First-principles data

## tin(II) telluride, freestanding sheet, -0.75% uniaxial strain in its plane, at right angles to a shortest lattice vector
RPBE results
remark: doubtful: the k-points may have missed a band edge, or a crossing of bands
ionization potential (IP): 3.76 eV

## BiInSb2Te6, freestanding sheet, +1.2% biaxial strain in its plane
PBE+D3(BJ) results
remark: doubtful
ionization potential (IP): 5.00 eV

## GaSbSeTe2, sheet
vdW-DF results
remark: doubtful
ionization potential (IP): 5.05 eV

## In5GaSe6, freestanding sheet, +4.8% biaxial strain in its plane
HSE06@PBE results
ionization potential (IP): 6.17 eV